Calculated properties

Mg4Ti2O3N3 (space group P-3m1) | r2SCAN, from the optical spectrum | Drude plasma energy ħω_p: 2.70 eV
Ni3Sb (space group I4/mmm) | r²SCAN | absolute value of the spin polarization at E_F: 5 %
Ti5N6 (space group C2/m) | r²SCAN | density ρ: 4.86 g cm⁻³ | energy relative to the most stable decomposition products: 16 meV per atom | E_coh per atom: 6.53 eV/atom | density of states at the Fermi level: 0.29 per eV per atom
Ba2MnO4 (space group I4/mmm) | r2SCAN+U | mean atomic volume: 14.6 Å³/atom